Calculated properties

DFT-r2SCAN predicts that tetragonal Ba2MgF6 (I4/mmm) has a distance to the next valence band of 0.00 eV.

DFT-r2SCAN gives rhombohedral Mg9Si5 (R32) a mean Bader charge (Mg) of 1.55 e and a mean Bader charge (Si) of -2.79 e.

r²SCAN+rVV10 gives tetragonal CsNa2SbS4 (I-42m) a mean Bader charge (Cs) of 0.80 e, a mean Bader charge (Na) of 0.86 e, a mean Bader charge (Sb) of 1.69 e and a mean Bader charge (S) of -1.05 e.

DFT-r2SCAN predicts that rhombohedral SrMgAgZn (R3m) has an interband ε2 (3 eV) of 5.5 and an interband ε2 (5 eV) of 2.9.

r²SCAN+rVV10 gives rhombohedral AgCrTe2 (R3m) a nearest neighbours (Ag–Te) of 2.68 Å and a nearest neighbours (Cr–Te) of 2.73 Å.

DFT-r2SCAN predicts that trigonal Ba3YbTa2O9 (P-3m1) has a volume of 14.7 Å³ per atom.

r²SCAN+rVV10 predicts that hexagonal Fe3GeTe2 (P63/mmc) has a net spin moment (with spin-orbit coupling) of 7.03 μB per formula unit.

r²SCAN+U gives Fe2InSnO6 (P1) an elastic constant (C11) of 299 GPa, an elastic constant (C12) of 163 GPa, an elastic constant (C13) of 130 GPa, an elastic constant (C22) of 294 GPa, an elastic constant (C23) of 123 GPa and an elastic constant (C33) of 245 GPa.

DFT-r2SCAN gives monoclinic Y2Ir2Al3 (C2/m) a permittivity at 633 nm (ε1) of -1.4 and a permittivity at 633 nm (ε2) of 13.

r²SCAN+U gives monoclinic MgVSi2O6 (C2/c) a bulk modulus of 124 GPa.

DFT-r2SCAN gives Zr6CrRu5 (Immm) a mean spins with what they induce (Cr) of 1.93 μB.

DFT-r2SCAN predicts that monoclinic Y3Fe2Si4 (C2/m) has a bulk modulus of 98 GPa.